Calculated properties

Formula	Symmetry	System	Functional	Remark	Result
L12 TaIr3	Pm-3m	Zr substituting for Ta, 1 in 8	DFT (r2SCAN)	-	substitution energy E_sub -0.49 eV
RuCo2GeSi2	P4mm	-	DFT (r2SCAN)	-	density of states within about 0.4 eV of the Fermi energy 0.337 states/eV per atom; spin polarisation near the Fermi level -23.45 %; maximum atom-resolved spin moment 0.969 μ_B
WMo2S3Te3	Cm	-	DFT (LDA)	-	hole effective mass (harmonic mean over directions) 0.965 m_e
Zr5TaZn4	P4/mmm, no. 123	point defect Ta_Zn^× (next to 6 Zn and 8 Zr), 40-atom cell	DFT (PBEsol)	-	density of states within about 0.4 eV of the Fermi energy 0.839 states/eV per atom
rock-salt InAs	Fm-3m	Ag substituting for In, 1 in 16	r²SCAN+rVV10	-	density of states within about 0.4 eV of the Fermi energy 0.477 states/eV per atom
Sc2IrNi3	R-3m, no. 166	point defect Lu_Sc, 1 in 8	hybrid DFT (HSE06)	-	density of states within about 0.4 eV of the Fermi energy 0.589 states/eV per atom
dysprosium monosulfide (DyS)	-	(110)-oriented film, about 8 Å thick	DFT (PBEsol)	not the ground state	lattice parameter a 3.893 angstrom; unit cell dimension b 5.505 angstrom; average nearest-neighbour interatomic distance 2.691 angstrom; height difference Δz between the highest and lowest atoms 5.941 angstrom
Sc5PdGa4	P4/mmm, no. 123	-	PET-OMAD-S (machine-learned potential)	-	elastic modulus C44 66.37 GPa; VRH Poisson's ratio 0.317; polycrystalline longitudinal sound velocity 4.900 km s⁻¹; vt (polycrystal) 2.538 km s⁻¹; Debye temperature ΘD from the average sound velocity 322.6 K
Hf10Pd5Pt	Cm, no. 8	far pair	SevenNet-0 (machine-learned potential)	-	binding energy Eb of the defect pair (negative for attraction) -0.053 eV
Zr2NiSi2	C2/m, no. 12	-	DFT (PBEsol)	-	lowest q = 0 optical phonon frequency ν_opt (minus sign if imaginary) 110.3 cm-1
Ca2Pd6As3	P31m, no. 157	-	r²SCAN+SOC	-	density of states within about 0.4 eV of the Fermi energy 0.318 states/eV per atom
Ta4N5	I4/m, no. 87	point defect C_N (4-fold site), 1 in 20	DFT (r2SCAN)	-	lattice parameter a 6.906 angstrom; c 4.258 angstrom; mean dopant–neighbour distance over the 4 closest atoms 2.066 angstrom; volume change per atom 0.607 %
Nb5W4Mo	P4/mmm, no. 123	(110) facet, 4.5 Å film	PET-OMAD-S (machine-learned potential)	-	surface formation energy 2.72 J/m^2
Ca10Bi4O3	I4/mmm	N substituting for O (6-fold site), 1 in 6	DFT (PBEsol)	-	lattice parameter a 4.760 angstrom; c 35.76 angstrom; mean dopant–neighbour distance over the 6 closest atoms 2.369 angstrom; volume change per atom -0.119 %
In4Al2P3Sb2As	R3, no. 146	-	DFT (LDA)	-	calculated band-gap energy 0.00 eV
Mg2SiO4	Fd-3m	Sc substituting for Mg, 1 in 8	r²SCAN+rVV10	doubtful: it includes the strain energy of another functional's geometry	substitution energy E_sub 0.69 eV